DFT results

At the HSE06@PBE level, a 2D sheet of S1 Se2 Sn4 Te1 (Pm) (N = 2 layers) shows an ionization potential (IP) of 4.2 eV.
At the MACE-MPA-0 (machine-learned potential) level, the (110) surface of VNiSi (F-43m) (5.8 Å film) shows a surface energy σ of 1.9 J m⁻².